First-principles data

formula & space group & system & method & computed band gap [eV] & lab value \\
\hline
Ti3Pt3GeSi2 & P-62m, hexagonal & (0001)-plane biaxial strain: -1% & PBE & 0.00 & - \\
VC (vanadium(IV) carbide) & P63/mmc, hexagonal & - & WC & 0.00 & VC (NaCl type, Fm-3m): band gap = 0 eV (a metal, no gap) \\